First-principles data

formula & case & theory & remark & result \\
\hline
hydroxylated α-Al$_2$O$_3$(0001) (15.3 bridging OH/nm²) & Al atom (bonded to 4 Cl) of intact adsorbed Al2Cl6, θ = 0.73 nm⁻² & r2SCAN ΔSCF on r2SCAN+rVV10 geometries & its lab check passed, but had no case like this; partly dissociated, with a bond stretched by over 18%; its calibration, in a metal, may not carry over & BE(Al 2p3/2) relative to E$_{vac}$ of the surface prior to adsorption (single-line experimental calibration) 78.75 eV \\
bare Al(111) & surface Al atom (bonded to 6 Al, and to Cl of the adsorbate; 0.3 Å above the adsorbate-free surface's top heavy atom) beside the adsorbed product of the step BCl3 → BCl2* + Cl*, coverage 0.91 per nm² & RPBE ΔSCF on r2SCAN+rVV10 geometries & its lab check passed, but had no case like this; the product may have lower forms & Al 2p3/2 core-level binding energy relative to E$_F$ (calibrated against one experimental peak) 73.04 eV; XPS chemical shift of Al 2p3/2 from the substrate component 0.40 eV \\